crystal & space group & system & theory & remark & result \\
\hline
orthorhombic SnZnCdO$_4$ & Pmma & - & optB88-vdW & - & effective mass of electrons 0.15 m_0 \\
monoclinic PdGeSe$_4$ & P2/m & (100) in-plane biaxial strain of +3%, no out-of-plane cell relaxation & r2SCAN+D3(BJ) & - & mean nearest-neighbour (NN) spacing 2.536 angstrom; shortest Ge–neighbor distance in the first coordination shell 2.550 angstrom; longest Ge bond length in the first coordination shell 2.594 angstrom \\
hexagonal CrZr$_2$N & P6$_3$/mmc & - & PET-OMat-S (machine-learned potential) & not the ground state & volume 16.2 A^3/atom \\
triclinic Hg$_2$CdMgSe$_4$ & P$\bar{1}$ & (010) in-plane biaxial strain of +2.4%, no out-of-plane cell relaxation & PBEsol & - & hole conductivity effective mass (directional harmonic mean) 0.787 m_0; strain energy E$_s$ 4.584 meV per atom; average of the two in-plane principal stresses (tension taken as positive) 1.224 GPa \\